Calculated properties

one extra H2O molecule (intact or dissociated into two OH groups) in a-InGaZnO₄ (cooling rate 270 K/ps) (at a site beside a void where it rests at charge 0 as two hydroxyls, with O bonded to Zn at 2.12 Å, In at 2.20 Å, In at 2.26 Å, and O bonded to Zn at 1.92 Å, In at 2.10 Å) was studied in r²SCAN (remark: a learned potential made the glass; not checked against measurements, and a related check on crystals missed; one site in one model; includes a lasting rearrangement of the glass), where its reaction energy for dissociation of the molecule into two hydroxyls equals -0.89 eV. Within r²SCAN+rVV10, an unsupported 8-cation-layer (011) slab cleaved from ferroelectric o-ZrO₂ (Pca21) (polar axis c, with 1 × (OH⁻ added on the positive face and H⁺ added on the negative face) per 38 Å² cell) (remark: not checked against measurements) is found to have a vertical distance from cation layer 7 to cation layer 8, counted from the surface with positive bound charge of 1.619 Å. The reaction Si-O + HCl → Si-Cl + H-O of one molecule with one Si-O bond in non-crystalline SiO₂ (at one 1.61 Å bond picked as typical, with the attacked Si bonded to 4 O, and the leaving O to 2 Si at an angle of 158° to the bond) was studied in transition-state theory on r²SCAN+rVV10 (remark: not checked against measurements; a learned potential made the glass; rough, as the saddle's unstable mode wasn't resolved; no tunnelling or back reaction), where its log10 prefactor (s⁻¹, incl. ZPE term, 25 °C) equals 11.2, its log10 of the first-order rate constant in s⁻¹ at 400 °C for a molecule adjacent to the bond equals 0.4, its common logarithm of the rate per bond in s⁻¹ at sorption equilibrium with 1 bar of gas at 400 °C equals -7.2, its log10 prefactor (s⁻¹, incl. ZPE term, 400 °C) equals 11.6, its log10 of the first-order rate constant in s⁻¹ at 900 °C for a molecule adjacent to the bond equals 5.3 and its common logarithm of the rate per bond in s⁻¹ at sorption equilibrium with 1 bar of gas at 900 °C equals -2.0. Within r²SCAN, an O atom (bonded to 2 In, 1 Ga and 1 Zn; 2.44 Å from the defect) at interstitial H (charge -1; as H on metal; nearest metals Zn at 1.8 Å, In at 2.0 Å, In at 2.1 Å, Zn at 3.2 Å and In at 3.3 Å) in In-Ga-Zn oxide (amorphous, 10:1:1 metal atomic ratio) (remark: such values missed their lab check; a learned potential made the glass; usually not the lowest form at this charge; the sign means little, as η is near 1) is found to have a ¹⁷O C_Q of -2.27 MHz and an EFG tensor asymmetry of 0.90. an isolated pair of neutral Cu and Cd atoms (lowest electronic state found) was studied in scalar-relativistic r²SCAN, where its ε_HOMO(R = 1.3 Å) equals -3.68 eV, its ε_HOMO(R = 1.4 Å) equals -3.78 eV, its ε_HOMO(R = 1.5 Å) equals -3.87 eV, its ε_HOMO(R = 1.6 Å) equals -3.95 eV, its ε_HOMO(R = 1.8 Å) equals -4.11 eV and its ε_HOMO(R = 2 Å) equals -4.23 eV. Within transition-state theory on rev-vdW-DF2//r²SCAN+rVV10, the reaction Hf(NMe2)4 → Hf(NMe2)3* + NMe2* (Hf(NMe2)4 = tetrakis(dimethylamido)hafnium) at a full inhibitor layer of diethyl sulfide (bound by Et2S → C2H5S* + C2H5*; 2.5 per nm²) on clean (0001) surface of ruthenium (1.57 nm² cell, gas at 10 Pa) (remark: not checked against measurements; a product has no bond to the surface, and might desorb; an unconfirmed saddle; includes a rearrangement of the surface; the inhibitors move aside, over an unknown barrier; the product can fall back, so it assumes a further step that takes 1 s; with estimated vibrations) is found to have a log10 of the net turnover frequency in s⁻¹ at 150 °C, neglecting competing reactions of -20.6, a log10 of the net turnover frequency in s⁻¹ at 250 °C, neglecting competing reactions of -20.5 and a log10 of the net turnover frequency in s⁻¹ at 350 °C, neglecting competing reactions of -20.4. Within a collision-limit estimate on CCSD(T)//PBE0-D3(BJ) with Lindemann falloff, the gas-phase reaction CH2CHCHO → CH2CH + HCO (remark: not checked against measurements) is found to have a log10 of the upper-bound first-order rate constant (s⁻¹) at 300 °C under 100 Pa of N₂ of -18.1. Within rev-vdW-DF2//r²SCAN+rVV10, the reaction H2S(g) → SH* + H* (dissociative adsorption) at the two atoms of one dimer (bare Ge and bare Ge) on otherwise H-covered Ge(001) with a (2×1) reconstruction (2.56 nm² cell) (remark: r2SCAN+rVV10 missed its lab check on barriers) is found to have an energy barrier measured from the adsorbed state of 0.28 eV, a transition state energy with respect to the isolated reactants of -0.31 eV and a backward reaction barrier of 1.18 eV.